Computed values

compound, symmetry, functional, result
Ag2ScTe3 (silver scandium telluride), C2/m, r2SCAN+rVV10, mean Bader basin volume V_Bader of Ag 21.7 Å³; mean Bader basin volume V_Bader of Sc 11.8 Å³; mean Bader basin volume V_Bader of Te 36.4 Å³
C16H12N2OS, P-1, r2SCAN+rVV10, mean Bader basin volume V_Bader of C 10.6 Å³; mean Bader basin volume V_Bader of H 6.3 Å³; mean Bader basin volume V_Bader of O 17.6 Å³; mean Bader basin volume V_Bader of N 14.0 Å³; mean Bader basin volume V_Bader of S 26.3 Å³
intermetallic Zr5Ru4Ag, P4/mmm, r²SCAN, mean Bader basin volume V_Bader of Zr 13.7 Å³; mean Bader basin volume V_Bader of Ru 21.9 Å³; mean Bader basin volume V_Bader of Ag 23.1 Å³
intermetallic Ca2Pd3ZnGa4, P-4m2, r²SCAN, mean Bader basin volume V_Bader of Ca 14.2 Å³; mean Bader basin volume V_Bader of Pd 23.9 Å³; mean Bader basin volume V_Bader of Zn 17.5 Å³; mean Bader basin volume V_Bader of Ga 17.9 Å³
intermetallic ZrRhPtCu, Pmmm, r²SCAN, mean Bader basin volume V_Bader of Zr 11.8 Å³; mean Bader basin volume V_Bader of Rh 17.1 Å³; mean Bader basin volume V_Bader of Pt 19.7 Å³; mean Bader basin volume V_Bader of Cu 12.0 Å³
intermetallic YPt2In7, I4/mmm, r²SCAN, mean Bader basin volume V_Bader of Y 17.6 Å³; mean Bader basin volume V_Bader of Pt 25.4 Å³; mean Bader basin volume V_Bader of In 23.4 Å³
C26H24Cd2N6O14, P-1, r2SCAN+rVV10, mean Bader basin volume V_Bader of N 10.6 Å³; mean Bader basin volume V_Bader of H 5.6 Å³; mean Bader basin volume V_Bader of Cd 15.2 Å³; mean Bader basin volume V_Bader of C 8.7 Å³; mean Bader basin volume V_Bader of O 17.0 Å³
intermetallic NbPd3Al2, P4/mmm, r²SCAN, mean Bader basin volume V_Bader of Nb 15.3 Å³; mean Bader basin volume V_Bader of Pd 20.4 Å³; mean Bader basin volume V_Bader of Al 6.1 Å³